First-principles data

| crystal | symmetry | functional | energy of mixing ΔE$_{mix}$ (reference states: AgIn$_{2}$ and NiIn$_{2}$, both in space group I4/mcm) [meV per atom] |
|---|---|---|---|
| tetragonal In$_{4}$AgNi | I422, #97 | SevenNet-0 (machine-learned potential) | 53.89 |